| Formula | Space group | expt. | Theory | Remark | Result |
|---|---|---|---|---|---|
| inverse perovskite lithium barium fluoride | - | band gap 9.8 eV | G0W0 with the Bethe-Salpeter equation (from r²SCAN) | - | computed optical band gap (G0W0-BSE) 9.91 eV; lowest direct exciton energy (G0W0+BSE) 9.91 eV; computed Eb of the optical-gap exciton 0.97 eV |
| Li3Ga2AlO6 | C2/m | - | G0W0 with the Bethe-Salpeter equation (from r²SCAN) | estimated for the indirect exciton, with the direct one at 7.39 eV | computed optical band gap (G0W0-BSE) 7.07 eV |
| 6H-rubidium magnesium hydride | - | - | G0W0 with the Bethe-Salpeter equation (from r²SCAN) | estimated for the indirect exciton, with the direct one at 5.13 eV | computed optical band gap (G0W0-BSE) 4.80 eV |
| CsPH2 | P21, monoclinic | - | G0W0 with the Bethe-Salpeter equation (from r²SCAN) | estimated for the indirect exciton, with the direct one at 3.52 eV | computed optical band gap (G0W0-BSE) 3.39 eV |
| spodiosite-type Ca2(AsO4)Cl | - | - | G0W0 with the Bethe-Salpeter equation (from r²SCAN) | - | computed optical band gap (G0W0-BSE) 6.84 eV; lowest direct exciton energy (G0W0+BSE) 6.86 eV; computed Eb of the optical-gap exciton 0.62 eV |
| Pb3Mg3(TeO6)(PO4)2 | P321, trigonal | band gap 4.96 eV (trigonal) | G0W0 with the Bethe-Salpeter equation (from r²SCAN) | estimated for the indirect exciton, with the direct one at 5.41 eV | computed optical band gap (G0W0-BSE) 5.20 eV |
| MgZnS2 | I-42d | - | G0W0 with the Wannier-Mott model (from r²SCAN) | with the Wannier-Mott model standing in for that equation | computed optical band gap (G0W0-BSE) 4.44 eV |
| lithium strontium fluoride (LiSrF3) | Pm-3m, cubic | - | G0W0 with the Bethe-Salpeter equation (from r²SCAN) | - | computed optical band gap (G0W0-BSE) 10.86 eV; lowest direct exciton energy (G0W0+BSE) 10.94 eV; computed Eb of the optical-gap exciton 1.17 eV |